Computed values

Within GGA-PBEsol, InBiSe₄ [P2/c, No. 13] is found to have a density of states within about 0.4 eV of the Fermi energy of 0.143 states/eV per atom.
RuAl₅ [I4/mcm, No. 140] (keeping the CoAl₅ lattice) was studied in GGA-PBEsol, where its density of states within about 0.4 eV of the Fermi energy equals 0.417 states/eV per atom.
Within r²SCAN, La₃YSc₄Sb₄ [I4mm, No. 107] ([001]–[100] shear strain: +1.8%) is found to have a density of states within about 0.4 eV of the Fermi energy of 0.973 states/eV per atom, an energy relative to the unstrained structure of 0.940 meV/atom and a τ_shear of 0.593 GPa.
Ge₂Sc [Fmmm, No. 69] was studied in GGA-PBEsol, where its density of states within about 0.4 eV of the Fermi energy equals 0.655 states/eV per atom, its orientationally averaged unscreened plasma frequency equals 6.410 eV and its ⟨ρλ⟩ (orientational average) equals 9.020 10⁻¹⁶ Ω m².
Within GGA-PBEsol, HfTi₂Zr₆Ag₃ [Cmmm, No. 65] is found to have a density of states within about 0.4 eV of the Fermi energy of 0.861 states/eV per atom, a shear modulus (VRH average) of 44.61 GPa, a Hill Young's modulus E_H of 118.2 GPa, a highest zone-center phonon frequency of the computed cell of 229.2 cm^-1, an excess enthalpy over a mechanical mixture of P4/mmm HfZr₂Ag and P4/mmm TiZr₂Ag of 5.301 meV/atom and a VRH Poisson's ratio of 0.324.
Ba₃Hf₃Sb₂P₄ [P1̄, No. 2] was studied in MS0, where its density of states within about 0.4 eV of the Fermi energy equals 0.215 states/eV per atom.
WTlOBr4 [C2/m] was studied in r²SCAN+rVV10, where its density of states within about 0.4 eV of the Fermi energy equals 0.570 states/eV per atom.
Within optPBE-vdW, Rh₂CuSn [I4/mmm, No. 139] is found to have a density of states within about 0.4 eV of the Fermi energy of 0.512 states/eV per atom.